First-principles data

Formula  Space group  Case  Theory  Binding energy from the valence band top [eV]  Binding energy shift [eV]  Initial state part of the shift [eV]  Screening part of the shift [eV]
Y$_{7}$ScO$_{12}$ (yttrium scandium oxide)  No. 15  Sc 2p core electrons, reference: scandium, in space group 194  r2SCAN meta-GGA  398.71  0.41  -2.26  2.67